First-principles data

Compound	Symmetry	System	Functional	Result	measured
hexagonal Zr5Ge3	P63/mcm	-	r2SCAN	density ρ 7.04 g/cm^3; formation energy with respect to competing phases -13 meV per atom; cohesive energy Ec 5.88 eV atom⁻¹; Fermi-level density of states 0.42 per eV per atom	density = 7.29 g/cm³ (Mn5Si3 type, x-ray density)
triclinic LiPb2NiO6	P1	-	r2SCAN	compression modulus 103 GPa	-
ScTi3C4	Pm-3m	(211) surface	r2SCAN	surface energy 2.14 J/m^2	-
NaScTe2	R-3m	-	r2SCAN+rVV10	heat of formation -1.41 eV atom⁻¹	-
CaFe2SiC	Cmcm	-	r2SCAN	density ρ 4.71 g/cm^3; formation energy with respect to competing phases 140 meV per atom; cohesive energy Ec 4.89 eV atom⁻¹; Fermi-level density of states 0.44 per eV per atom	-
zircon-type ScVO4	I41/amd	ion: Li, by: interstitial, directions: 1	HSE06 (on a learned potential's structures, which DFT didn't relax again where its forces were small, with any size correction from that potential's own relaxations, and in HSE06's lattice)	HSE06 diffusion barrier for interstitial lithium along the most favourable path 0.013 eV	-
orthorhombic Sc2Mg5In	Amm2	-	r2SCAN	total magnetic moment per atom 0.00 μB/atom	-
tetragonal Pd5InSe2	I4/mmm	-	r2SCAN	shear modulus of elasticity 21 GPa; tensile modulus 54 GPa	-
hexagonal BaAl(BO3)F2 (barium aluminum borate difluoride)	P-62c	-	G₀W₀@r2SCAN	theoretical difference between the direct and fundamental G0W0 band gaps without excitonic effects 0.07 eV	-
tetragonal Cd4TeS3	I-42m	-	DD-r2SCANH with spin-orbit coupling	theoretical band gap Eg 2.11 eV	-
MgZn3O4	Cm	-	r2SCAN	shear modulus of elasticity 44 GPa; tensile modulus 120 GPa	-
CsGeTaS5	P-1	-	r2SCAN	density ρ 4.12 g/cm^3; formation energy with respect to competing phases -14 meV per atom; cohesive energy Ec 4.41 eV atom⁻¹	density = 4.363 g/cm³ (triclinic, calculated from X-ray cell)
monoclinic Ni32Si32F	Cm	non-spin-polarized	r2SCAN	heat of formation -0.46 eV atom⁻¹	-
Ho4BiS2	Cmcm	-	r2SCAN	elongation of the Wulff shape 1.1; flatness of the crystal's equilibrium form 1.06; fractional area of the dominant set of symmetry-equivalent faces on the Wulff polyhedron 52 %; mean surface energy of the equilibrium morphology 0.88 J/m^2; E_f of a 5 nm nanoparticle -1.427 eV atom⁻¹; sphericity of the equilibrium crystal shape 0.89	-
tetragonal ZrCu2Zn9	I41/amd	-	r2SCAN	compression modulus 119 GPa	-
LiGeTe2	P-1	-	HSE06	theoretical band gap Eg 0.98 eV	-
monoclinic Zn2InPN4	Pc	-	r2SCAN+rVV10	density ρ 6.01 g/cm^3; cohesive energy Ec 4.09 eV atom⁻¹	-
rhombohedral Zr5BN4 (10-17) surface	R-3m	-	r2SCAN	work function Φ 3.22 eV	-
K2Ti3O7	P21/m	-	G0W0 with the Bethe-Salpeter equation (from r2SCAN)	theoretical G0W0+BSE optical gap 4.06 eV; energy of the lowest-lying direct excitonic state at the G₀W₀+BSE level 4.12 eV; theoretical excitonic binding energy entering the optical bandgap 1.11 eV	-
monoclinic Sr15Cu8PdO24	C2	-	r2SCAN+U	density ρ 5.59 g/cm^3; formation energy with respect to competing phases 46 meV per atom	-
cubic In3GaO6	Ia-3	-	DD-r2SCANH with spin-orbit coupling	theoretical band gap Eg 3.66 eV	-
trigonal Ga2SeS	P-3m1	-	the study of doping limits (r2SCAN+rVV10, against HSE06's band edges)	Fermi-level limit for hole doping, measured upward from the top of the valence band -0.55 eV	-
wurtz-stannite AgCd2GaS4	-	-	r2SCAN	density ρ 4.70 g/cm^3; formation energy with respect to competing phases -1 meV per atom; cohesive energy Ec 3.17 eV atom⁻¹	density = 4.7557 g/cm³ (orthorhombic, X-ray density)
orthorhombic Cs2VSe3	Cmcm	neutral vacant vanadium site, V-rich	r2SCAN+rVV10	formation energy E_f 4.14 eV	-